First-principles data

| compound | space group | case | theory | remark | E_form [eV] |
|---|---|---|---|---|---|
| tetragonal TaPt6Al intermetallic | P4/mmm | neutral antisite aluminum on the platinum sublattice (AlPt) (next to 8 Pt and 4 Ta), relative to the pure elements, supercell of 32 atoms | MS-PBEl | doubtful: it includes the strain energy of another functional's geometry | 0.49 |
| orthorhombic Al3Ga3As4Sb2 | Pmm2 | neutral antisite gallium on the antimony sublattice (GaSb) (site 2 of 2), relative to the pure elements, supercell of 24 atoms | r²SCAN | - | 1.67 |
| rhombohedral manganese iron silicide (Mn3FeSi4) | R3 | neutral vacant silicon site (VSi) (next to 1 Fe, 6 Mn and 6 Si), relative to the pure elements, supercell of 32 atoms | SevenNet-0 (machine-learned potential) | - | 2.62 |
| monoclinic KAsS3 | P21 | neutral vacant potassium site (VK), relative to the pure elements, supercell of 30 atoms | SG4 | - | 3.34 |
| TiAuZnGa | Pmmm | neutral Ga-on-Au antisite, 32-atom cell, from the pure elements | PET-OMAD-S (machine-learned potential) | - | -0.36 |
| tetragonal zirconium rhodium platinum silicide (Zr2RhPt3Si4) | P-4m2 | neutral vacant silicon site (VSi) (site 3 of 3), relative to the pure elements, supercell of 40 atoms | GGA-PBEsol | - | 3.55 |
| tetragonal In7AsSb6 | I-4m2 | neutral antisite arsenic on the indium sublattice (AsIn) (site 2 of 4), relative to the pure elements, supercell of 28 atoms | GGA-PBEsol | - | 1.32 |
| monoclinic tin silicide (SnSi3) | Cm | neutral vacant tin site (VSn), 40-atom host supercell, Sn-rich regime | GGA-PBEsol | - | 1.82 |
| rhombohedral MgY4AuZn2 intermetallic | R-3m | neutral vacant magnesium site (VMg), relative to the pure elements, supercell of 32 atoms | vdW-DF2 | doubtful: it includes the strain energy of another functional's geometry | 0.67 |
| rhombohedral zirconium niobium carbide (ZrNb3C4) | R-3m | neutral antisite zirconium on the niobium sublattice (ZrNb) (site 1 of 2), relative to the pure elements, supercell of 32 atoms | BEEF-vdW | - | -0.59 |
| monoclinic hafnium zirconium tin sulfide (HfZrSn2S8) | C2/m | neutral native hafnium interstitial (Hf_i), relative to the pure elements, supercell of 24 atoms | r²SCAN | doubtful: a label or description may not fit the structure that was computed | -3.67 |
| monoclinic Y3NbFe8 intermetallic | Cm | neutral vacant yttrium site (VY) (next to 12 Fe, 3 Nb and 1 Y), relative to the pure elements, supercell of 36 atoms | GGA-PBEsol | - | 2.66 |
| CeCr2CSi2 | P4/mmm | neutral C interstitial, 24-atom cell, from the pure elements | PET-OMat-S (machine-learned potential) | - | 2.62 |
| Li3Tl2Br5 | C2/m | neutral Li vacancy (4-fold site), 30-atom cell, from the pure elements | PET-OMat-S (machine-learned potential) | - | 3.14 |
| cubic tin platinum germanide (SnPtGe) | F-43m | neutral vacant germanium site (VGe), relative to the pure elements, supercell of 24 atoms | GGA-PBEsol | doubtful | 0.54 |
| trigonal manganese zinc oxide (Mn2ZnO6) | P-31m | neutral vacant manganese site (VMn), relative to the pure elements, supercell of 27 atoms | GGA-PBEsol | - | 7.21 |
| monoclinic Hg7CdS4Se4 | Pm | neutral vacant mercury site (VHg) (site 3 of 7), relative to the pure elements, supercell of 32 atoms | r2SCAN+D4 | doubtful: it includes the strain energy of another functional's geometry | 2.43 |
| trigonal Pb2K2Ge2O7 | P-3 | neutral vacant oxygen site (VO) (4-fold site), relative to the pure elements, supercell of 26 atoms | HSE | - | 3.48 |
| Ca5P3H | P63/mcm | neutral Ca interstitial, 36-atom cell, from the pure elements | r²SCAN | - | 3.09 |
| Zr3InB | Pm-3m | neutral Zr vacancy, 35-atom cell, from the pure elements | HSE | doubtful: it includes the strain energy of another functional's geometry | 3.74 |
| tetragonal palladium tin selenide (Pd5SnSe) | P4/mmm | neutral vacant selenium site (VSe), relative to the pure elements, supercell of 28 atoms | SevenNet-0 (machine-learned potential) | - | 1.73 |
| monoclinic Y4Ir4Ga intermetallic | C2/m | neutral vacant yttrium site (VY) (7-fold site), relative to the pure elements, supercell of 27 atoms | PET-OMAD-S (machine-learned potential) | - | 3.83 |
| rhombohedral Sc4IrNi2Zn intermetallic | R-3m | neutral antisite zinc on the iridium sublattice (ZnIr), relative to the pure elements, supercell of 32 atoms | r2SCAN+rVV10 | doubtful: it includes the strain energy of another functional's geometry | 1.83 |
| YbCdGe | P31m | neutral Yb-on-Cd antisite, 27-atom cell, from the pure elements | GGA-PBEsol | doubtful | -0.07 |
| CoPTe | Pmn21 | neutral Te-on-P antisite, 24-atom cell, from the pure elements | GGA-PBEsol | - | 1.13 |
| orthorhombic ZnCd3STe3 | Amm2 | neutral antisite zinc on the cadmium sublattice (ZnCd) (next to 1 S and 3 Te), relative to the pure elements, supercell of 32 atoms | r²SCAN | - | 0.04 |
| ZnPSeS2 | - | neutral antisite selenium on the phosphorus sublattice (SeP) in a sheet, relative to the pure elements, supercell of 30 atoms | PET-OMat-S+D3(BJ) (machine-learned potential) | doubtful: the cell, or its vacuum, may be too small for this result | 2.17 |
| cubic calcium silver rhodium hydride (CaAgRhH6) | F-43m | neutral vacant hydrogen site (VH), relative to the pure elements, supercell of 72 atoms | PET-OMat-S (machine-learned potential) | - | 0.68 |
| trigonal zirconium palladium phosphide (ZrPd2P2) | P-3m1 | neutral interstitial carbon (C_i), relative to the pure elements, supercell of 30 atoms | HSE | doubtful: it includes the strain energy of another functional's geometry | 2.63 |
| triclinic Pb7SSe2Te4 | P1 | neutral antisite sulfur on the lead sublattice (SPb) (site 1 of 7), relative to the pure elements, supercell of 28 atoms | GGA-PBEsol | - | 1.87 |
| monoclinic Mg3HfNi8 intermetallic | Cm | neutral vacant nickel site (VNi) (site 1 of 4), relative to the pure elements, supercell of 36 atoms | BEEF-vdW | doubtful: it includes the strain energy of another functional's geometry | 1.45 |
| tetragonal LaIr2Ga2 intermetallic | I4/mmm | neutral antisite lanthanum on the gallium sublattice (LaGa), relative to the pure elements, supercell of 25 atoms | GGA-PBEsol | - | 2.13 |